Computed values

When one impact of a neutral 25 eV Ar atom on Si(100)-(2×1), with one OH and one H on each dimer, and every OH on the same side of the row, after 3.4 exchanges per nm² of OH for Cl (0° incidence, line of flight 1.39 Å from Cl located 1.9 Å above the top and 1.74 Å from Si located 0.1 Å under the top, surface temperature 0 K) is calculated with r²SCAN molecular dynamics (remark: one trajectory, not a mean), the maximum Cl recoil energy in the slab is 5.84 eV.